Calculated properties

α-cristobalite SiO2(101) with 4.9 single silanols per nm², band of the Si-O stretch of OH bonded to Ga and Si (mixed with the Si-O stretch of OH bonded to Hf and Si; one mode per cell) at the reacting site after the step Ga-O-H* + HfCl4 → Ga-O-HfCl3* + HCl (earlier: GaMe3 binds at O-H and loses Me as CH4, then H2O replaces the grafted group's Me with OH, releasing CH4 (twice)), 1.6 nm² cell | r2SCAN+rVV10 (remark: the product may have lower forms) | mean length of the stretching bonds: 1.676 Å | Cartesian force constant between the bond's two atoms (along the bond): 19.2 eV/Å² | share of the named motion in the band: 65 %
monoclinic hafnium oxide (P2₁/c, no. 14), N incorporated on the O sublattice adjacent to Ba incorporated on the Hf sublattice, charge +3, on the O site with 3 Hf at 2.04 to 2.14 Å, atom: O with 1 N at 1.26 Å, 2 Hf at 2.21 to 2.66 Å and 1 Ba at 2.50 Å, 1.3 Å from the defect | r2SCAN ΔSCF (remark: such values missed their lab check; less sure, as charge may have moved towards the hole) | core-level O 1s binding-energy shift (relative to the same site in the perfect crystal): 4.53 eV | core-level O 1s binding-energy shift (relative to the mean over O's sites in the perfect crystal): 4.28 eV | final-state (screening) part of the O 1s shift (relative to the same site in the perfect crystal): -0.11 eV